PBEsol run on cubic Zr-Zn-Cu-In compound ZrZnCuIn (F-43m, cubic) finished: elastic constant C44 = 52.02 GPa, orientationally averaged unscreened plasma frequency = 3.938 eV, mean ρ_0 × λ over crystal directions = 18.10 10⁻¹⁶ Ω m², Poisson's ratio (Voigt–Reuss–Hill average) = 0.349, isotropic aggregate V_P = 4.498 km s⁻¹, polycrystalline shear wave velocity = 2.167 km s⁻¹
PET-OMat-S+D3(BJ) (machine-learned potential) run on trigonal Ga3InS2Te2 (P3m1, trigonal) finished: elastic constant C44 = 3.09 GPa, Poisson's ratio (Voigt–Reuss–Hill average) = 0.387
SevenNet-0 (machine-learned potential) run on Ba3CoN2O (P4/mmm) finished: elastic constant C44 = 13.82 GPa, Poisson's ratio (Voigt–Reuss–Hill average) = 0.330, isotropic aggregate V_P = 3.630 km s⁻¹, polycrystalline shear wave velocity = 1.828 km s⁻¹, Debye temperature Θ_D from the average sound velocity = 217.7 K
PET-MAD-S 1.6 (machine-learned potential) run on Ga3Al4P6Bi (R3m) finished: elastic constant C44 = 36.52 GPa, Poisson's ratio (Voigt–Reuss–Hill average) = 0.266, isotropic aggregate V_P = 5.712 km s⁻¹, polycrystalline shear wave velocity = 3.224 km s⁻¹, Debye temperature Θ_D from the average sound velocity = 382.3 K
PET-MAD-S 1.6 (machine-learned potential) run on tetragonal Mg-Cd-Cu compound MgCdCu (P4/nmm, tetragonal) finished: elastic constant C44 = 33.53 GPa, Poisson's ratio (Voigt–Reuss–Hill average) = 0.334, isotropic aggregate V_P = 3.823 km s⁻¹, polycrystalline shear wave velocity = 1.908 km s⁻¹, Debye temperature Θ_D from the average sound velocity = 246.5 K
MACE-MPA-0 (machine-learned potential) run on tetragonal Ta-Cu-Ir-Al compound Ta2Cu3IrAl2 (P4mm, tetragonal) finished: elastic constant C44 = 108.4 GPa, Poisson's ratio (Voigt–Reuss–Hill average) = 0.304, isotropic aggregate V_P = 4.883 km s⁻¹, polycrystalline shear wave velocity = 2.593 km s⁻¹, Debye temperature Θ_D from the average sound velocity = 356.6 K
PET-OMAD-S (machine-learned potential) run on rhombohedral ClPbTeTl (R3m, rhombohedral) finished: elastic constant C44 = 11.48 GPa, Poisson's ratio (Voigt–Reuss–Hill average) = 0.348, isotropic aggregate V_P = 2.362 km s⁻¹, polycrystalline shear wave velocity = 1.140 km s⁻¹, Debye temperature Θ_D from the average sound velocity = 118.9 K
MACE-MPA-0 (machine-learned potential) run on tetragonal Ru-Rh-Pt compound RuRh2Pt (P4/mmm, tetragonal) finished: elastic constant C44 = 165.5 GPa, Poisson's ratio (Voigt–Reuss–Hill average) = 0.291, isotropic aggregate V_P = 5.761 km s⁻¹, polycrystalline shear wave velocity = 3.127 km s⁻¹, Debye temperature Θ_D from the average sound velocity = 426.9 K